* intermediate in the aqueous oxidation of the Ge-Si bond of Ge(SiH3)2(OH)-SiH3 (a cluster model of SiGe) by H2O2 with NH3, 3 further explicit waters, etchant at 1 mol/L, its parts already together, multistep oxidation; at this point: with the bond whole: B3LYP-D4/C-PCM distance between the central Ge and the leaving Si 2.414 Å
* HfZrO4 (space group Pc), Ta_Hf–Y_Zr complex, polar orthorhombic phase, Hf and Zr in alternate (001) planes, charge -1, spin 1/2, about C1 symmetry, nucleus: O with 1 Ta at 2.04 Å, 1 Zr at 2.14 Å and 1 Hf at 2.16 Å, 2.04 Å from the atom with the most spin: DD-PBE0 on HSE06 geometries isotropic ¹⁷O hyperfine constant A_iso 3.88 MHz, ¹⁷O dipolar hyperfine coupling T (A∥ = a_iso + 2T) -3.62 MHz, eQV_zz/h at the ¹⁷O nucleus 2.52 MHz, atomic spin population (Voronoi partitioning) 0.040 electrons
* diamond-cubic Ge (space group Fd-3m), C on Ge's site next to interstitial H, at the measured lattice, charge 0, spin 1/2, about C3v symmetry, nucleus: Ge with 4 Ge at 2.44 to 2.45 Å, 7.74 Å from the atom with the most spin, mean of 3 alike: HSE06 (remark: the isotropic part lacks core polarization) a_iso(⁷³Ge) -3.80 MHz, anisotropic ⁷³Ge hyperfine coupling constant b (A∥ = a + 2b) -0.40 MHz
* polar orthorhombic (Pca21) Hf0.5Zr0.5O2 with Y on 12.5% of the cation sites and F on 6.25% of the anion sites, stress-free, one quasi-random Hf14Zr14Y4O60F4 cell: r²SCAN+rVV10 V per cation 34.34 Å^3, average polar distortion amplitude per anion, measured from the fluorite positions 0.275 Å
* layered hexagonal (held flat) AlN with Ca on 8.33% of the cation sites and Hf on 8.33% of the cation sites, clamped to the wurtzite phase's (0001) plane at +2% biaxial strain, one quasi-random Al40Ca4Hf4N48 cell: HSE06 on r²SCAN+rVV10 geometries (remark: not checked against measurements) total energy difference with respect to the wurtzite-phase film 236.8 meV per formula unit
* Mo3Al (space group Pm-3n), Co on Mo's site, rich limits set by the pure elements or spontaneous vacancies, ignoring other compounds: r2SCAN (remark: not checked against measurements) solution energy of Co under Mo-rich conditions, relative to bulk Co 1.24 eV, solution energy of Co under Al-rich conditions, relative to bulk Co 0.90 eV
* N solute atom at a CSL interface of Cu(111) and Mo(110), most stable site, one solute atom per 1.11 nm², matched at 10:8 surface cells, rotated by 5.3°, Mo strained by 0.3% and -1.7%: r2SCAN (remark: an idealized interface, with no sites tried inside the Mo) nearest Mo neighbour distance from the N solute 1.96 Å, nearest Cu neighbour distance from the N solute 2.53 Å, Bader charge of the N solute -1.47 e, Voronoi atomic volume of segregated N 9.6 Å^3
* a shorted capacitor of wurtzite Al0.67Sc0.33N (0001) between Ti-ended TiN(111) electrodes, 8 cation planes thick, ordered alloy with zigzag chains of the rarer cation, rock-salt TiN strained to fit the film, abrupt single-domain model, with Ta in place of the metal of the electrode's first plane at its top interface, polarized away from the top interface, planes counted from the interface that the polarization points away from: r²SCAN+rVV10 (remark: not checked against measurements; the electrode is strained by up to 5.6%; an electrode reconstructed) average cation Bader charge in cation layer 7 2.22 e, average cation Bader charge in cation layer 8 1.71 e
* indiffusion of atomic fluorine at the aluminum/rhodium-terminated RhAl(110) surface, the most weakly bound atom of an adsorbed layer of 10.6 F atoms/nm² (8 per cell), with the others left on the surface, from its most stable site on the surface to that 2.15 to 4.3 Å deep: rev-vdW-DF2 (remark: not checked against measurements; the layer reconstructs the surface, and other reconstructions may be lower; metastable, as a structure with another adatom moved lies lower) overall activation barrier E_a (not ZPE-corrected) 4.31 eV, ZPE-corrected barrier minus uncorrected barrier 0.01 eV, prefactor of the rate constant at 300 °C 1.7e+12 s⁻¹
* H-terminated diamond(100)-(2×1), one H per dimer atom, etch step (*C)2(*CH)CH + HF(g) → (*C)(*CH)CHF + *CH (HF breaking the C-C back bond), 1.01 nm² cell: r²SCAN+rVV10 (remark: this method missed its lab check on barriers) energy barrier from the adsorbed reactants to the transition state 4.37 eV, ΔE‡ measured from the separated reactants 4.23 eV, reverse activation barrier 0.90 eV, overall forward barrier (maximum energy rise between any two states in reaction order) 4.37 eV
* amorphous In-Ga-Zn oxide (In:Ga:Zn = 1:4:1), O atom (of a hydroxyl; neighbours Ga at 2.08 Å (which has 5 O), In at 2.18 Å (5 O), In at 2.38 Å (6 O); H at 0.989 Å; 0.99 Å from the defect) at interstitial H (charge +1; as a hydroxyl; nearest metals Ga at 2.4 Å, Zn at 2.5 Å, In at 2.6 Å, In at 2.8 Å and Zn at 3.4 Å): r²SCAN with half a core hole (remark: such values missed their lab check; a learned potential made the glass) O K-edge absorption onset shift relative to the same atom without the defect 2.12 eV, shift of the intensity-weighted mean energy of the O K-edge absorption vs. the same atom with the defect absent 1.26 eV
* amorphous In-Ga oxide (In:Ga = 1:2), In atom (bonded to 6 O; 2.51 Å from the defect) at interstitial H (charge -1; as a hydroxyl; nearest metals In at 2.5 Å, In at 2.5 Å, Ga at 2.5 Å, Ga at 2.6 Å and In at 2.6 Å): LAK on r²SCAN geometries (remark: such values missed their lab check, which had only other elements; a learned potential made the glass; metals trap two of the electrons, and in HSE06 such forms are almost never as stable as charge +1) QCC C_Q for In-115 144 MHz
* [Co(C8H4O4)(H2O)5] dissolved in water, octahedral, quartet, ligand bound by 1 carboxyl O; ligand, in any protonation state: phthalate: B3LYP-D4/C-PCM with no outer waters highest harmonic vibrational frequency 3829 cm-1
* Ta2C (space group P-3m1), N migration by the interstitial mechanism, in the fastest direction, within the (001) plane: r²SCAN+rVV10 + harmonic transition-state theory on rescaled r²SCAN geometries and vibrations (remark: not checked against measurements; one saddle of the network is mostly a move of host atoms, with an assumed prefactor) log10 diffusivity (m²/s, T = 100 °C) -41.2, log10 diffusivity (m²/s, T = 400 °C) -25.5, log10 diffusivity (m²/s, T = 800 °C) -18.3, activation energy for diffusion from the Arrhenius slope at 400 °C 2.60 eV, log10 of the diffusion pre-exponential factor D_0 (m²/s) at 400 °C -6.1
* clean wurtzite ZnO(10-10), surface Zn atom (bonded to 2 O, and to 2 Cl of the adsorbate; 1.3 Å above the adsorbate-free surface's top heavy atom) beside the adsorbed product of the step TiCl3* → TiCl2* + Cl* (earlier: TiCl4 dissociates at its bond to Cl), coverage 0.75 per nm²: PBEsol ΔSCF on r²SCAN+rVV10 geometries (remark: its lab check passed, but had no case like this; its calibration, in a metal, may not carry over; the product may have lower forms) binding energy E_b of the zinc 2p3/2 level with respect to the vacuum level of the surface without adsorbates (calibrated to one measured line) 1027.63 eV
* Ni2Si (space group Pnma), random distribution of Ni on the Si sublattice, 6.2 per 100 lattice sites, or 19% of the Si sites, begun with parallel moments: r²SCAN on PBEsol geometries (remark: this functional tends to overestimate metals' moments) mean absolute local magnetic moment 0.06 μB, maximum magnitude of the on-site magnetic moment 0.64 μB
* O_i in a-In-Ga-O (In:Ga = 2:1), at a site where it rests at charge 0 as a peroxide ion, with O bonded to Ga at 1.92 Å, In at 2.18 Å, and O bonded to In at 2.15 Å, In at 2.26 Å, Fermi level at the conduction band minimum, against ½O2: HISS (remark: a learned potential made the glass; not checked against measurements, and a related check on crystals missed; one site in one model) energy required to form the defect in charge state 0 0.82 eV, energy required to form the defect in charge state -2 -1.64 eV
* gaseous 4-ClC6H4NH2, name: 4-chloroaniline: G0W0@ωB97X-D3(BJ)//ωB97X-D3(BJ) (remark: not checked against measurements) electron binding energy of occupied level 16, numbered downward from the highest with degenerate levels taken together 20.3 eV, electron binding energy of occupied level 17, numbered downward from the highest with degenerate levels taken together 22.6 eV, electron binding energy of occupied level 18, numbered downward from the highest with degenerate levels taken together 23.8 eV, electron binding energy of occupied level 19, numbered downward from the highest with degenerate levels taken together 25.3 eV, electron binding energy of occupied level 20, numbered downward from the highest with degenerate levels taken together 27.0 eV, electron binding energy of occupied level 21, numbered downward from the highest with degenerate levels taken together 28.8 eV
* Zn2SnO4 (space group P4_122), Cu_i defect, in the growth that favours it most, with chemical potentials relative to the elements of 0 eV for Cu: r²SCAN with HSE06 band edges + a hydrogenic model with r²SCAN's band mass (remark: a lower state may be missing; not checked against measurements) defect formation energy ΔH_D,q (q = 0, E_F = E_V) 2.90 eV
* a rearranged form of fluorinated α-Al2O3(1-102), with terminal F and bridging F, after adsorbing 1.6 HF per nm², 1.22 nm² cell: r²SCAN+rVV10 (remark: a rebuilt layer, which a real surface needn't reach) mean q_Bader(Al) before modification, lifted surface Al bonded to 1 added F atoms 2.62 e, mean net Bader charge after modification, lifted surface Al atoms bonded to 1 added F atoms 2.62 e, mean length of the intact back bonds to F before the modification (lifted surface Al bonded to 1 F of the added atoms) 1.801 Å, mean length of the intact back bonds to F after the modification (lifted surface Al bonded to 1 F of the added atoms) 1.741 Å
* fluorinated bixbyite-type In2O3(111) with a bridging F density of 3.4 nm⁻², recoil ejection of O from the surface, kick 25° from the outward normal at a random open azimuth to the O atom, which has 3 O-In bonds to the surface and lies 0.63 Å below the highest atom, 1.78 nm² cell at 0 K: r2SCAN (remark: not checked against measurements) vertical dissociation energy for removing a neutral oxygen atom at fixed geometry 6.26 eV
* a free-standing (112) film of 8 cation layers cut from tetragonal (P42/nmc) HfO2, indexed on a 3.6 × 3.6 × 5.2 Å cell, with 3 × (O replaced by NH) on each face per 36 Å² cell: HSE06 on r²SCAN+rVV10 geometries (remark: not checked against measurements; the bare film is only metastable; sensitive to the arrangement of H) shift in bulk-based ionization potential from the bare-slab value (averaged over both surfaces) -0.79 eV
* MgZnO2 (space group Pmc2_1), Li_Mg defect, an ordered alloy: r²SCAN with HSE06 band edges + a polaron self-interaction correction (remark: such peaks were too low in GaN; this method missed its lab check on levels) E_em (radiative e⁻ capture, initial charge 0) 1.83 eV
* amorphous gallium-zinc oxide (1:2 Ga:Zn), O atom (bonded to 1 Ga and 2 Zn; 3.88 Å from the defect) at interstitial H (charge -1; as a hydroxyl; nearest metals Zn at 2.4 Å, Zn at 2.4 Å, Ga at 2.5 Å, Zn at 2.9 Å and Zn at 3.1 Å): r2SCAN (remark: not checked against measurements; a learned potential made the glass; metals trap two of the electrons, and in HSE06 such forms are almost never as stable as charge +1; includes a lasting rearrangement of the glass; without the cell's charged background, about 0.2 eV higher per unit of positive charge; with the core hole its sign may differ) O 1s binding energy shift without final-state effects, relative to the O average in the defect-free film 0.00 eV, initial-state O 1s core-level shift (CLS) from the same atom's binding energy in the pristine structure 0.08 eV
* Si2N2O (space group Cmc2_1), Ca_i defect, in the lowest form on its migration path: HSE06 (remark: not checked against measurements) relaxation volume (charge state +2, electron reservoir at the VBM) 0.7 Å^3, ΔV_rel (q = +2, E_F = E_C) 19.3 Å^3
* diamond (space group Fd-3m) doped with 1.56 at.% substitutional tellurium on carbon sites (2.8×10²¹ atoms/cm³), periodic array of neutral dopants, at the undoped r2SCAN lattice, site symmetry 3m, no spin-orbit coupling: r2SCAN (remark: not checked against measurements; another form is close in energy, and other methods may prefer it) doping-induced valence band edge shift (aligned at the host cores) 0.088 eV, Bloch spectral weight of the VB edge 90 %, projection of the VBM state onto Te 5.9 %
* β-Si3N4(0001) with 6.0 NH2 and 6.0 NH per nm², band of the antisymmetric Si-N stretch of N bonded to Hf and two Si (one mode per cell) at the reacting site before the step N-HfCl2(NH2)* + NH3 → N-HfCl(NH2)2* + HCl (earlier: HfCl4 binds at N-H and loses Cl as HCl, then NH3 replaces the grafted group's Cl with NH2, releasing HCl), 1.5 nm² cell: PBEsol (remark: not checked against measurements; rough, from few k-points) absolute IR intensity A per cell (E ∥ surface, both directions summed) 570 km/mol
* reaction Rh(MeCp)* + O* → Rh* + cyclo[C(CH3)(O)CHCHCHCH]* on Rh(211): harmonic transition-state theory on optB88-vdW//rev-vdW-DF2 (remark: the same calculation in rev-vdW-DF2 missed its lab check on barriers; an adsorbate's ring lies on the surface, and has nearly left its metal; the saddle is only one stage's, and another may be higher; a much lower path may exist; DFT didn't follow the whole path) common logarithm of the rate constant of the forward reaction in s⁻¹ per site, at 200 °C and unit coverages -9.5, common logarithm of the rate constant of the forward reaction in s⁻¹ per site, at 300 °C and unit coverages -5.6, common logarithm of the rate constant of the forward reaction in s⁻¹ per site, at 400 °C and unit coverages -2.8
* single adatom of Ta on a one-layer-thick MoSe2 sheet, unreacted with the surface: HSE06+D3(BJ)//r²SCAN+rVV10 (remark: the same calculation in r2SCAN+rVV10 missed its lab check; rests on an intact structure that is metastable against reacting with the surface) single-atom adsorption strength relative to the gas-phase atom (higher = more strongly bound) 2.52 eV
* the reaction SiH2Cl2* → SiH2Cl* + Cl* on Si-terminated tetragonal WSi2(112) precovered with 6.4 Br per nm², 1.24 nm² cell: RPBE//rev-vdW-DF2 (remark: the surface itself rearranges; the layer rearranges into a higher form than its reference, and a lower one may exist; the layer has a lower arrangement that the search missed) reverse activation energy relative to the separately adsorbed products 1.72 eV
* dissociation of adsorbed CCHCHCHCHCC into adsorbed CHCHCHC and CHCC on the (101) surface of θ-CuAl2, Al/Cu-terminated: optB88-vdW//rev-vdW-DF2 (remark: not checked against measurements; the surface itself rearranges) reaction energy at infinite separation of the adsorbed species 0.26 eV
* SiO2 on Si(111), O dangling bond (backed by one Si) (charge +1; 4.2 Å into the amorphous SiO2 from the interface; nearest its centre are O at 0.0 Å, Si at 1.6 Å and Si at 1.6 Å) in a stack: PBEsol on HSE06 geometries (remark: atoms' shifts narrowly missed their lab check; one small model of the interface; atoms move off their sites; the defect has rebonded away from its first site) initial-state contribution to the defect-induced O 1s binding-energy shift of an atom 2.8 Å from the defect's center 0.34 eV, initial-state contribution to the defect-induced O 1s binding-energy shift of an atom 3.3 Å from the defect's center 0.12 eV, initial-state contribution to the defect-induced Si 2p binding-energy shift of an atom 3.4 Å from the defect's center 0.09 eV, initial-state contribution to the defect-induced Si 2p binding-energy shift of an atom 3.7 Å from the defect's center 0.17 eV, initial-state contribution to the defect-induced O 1s binding-energy shift of an atom 3.8 Å from the defect's center 0.06 eV, initial-state O 1s core-electron binding energy shift (ΔCEBE) induced by the defect on one atom lying 3.9 Å from its centre, the lower in value of 2 classes at that radius 0.08 eV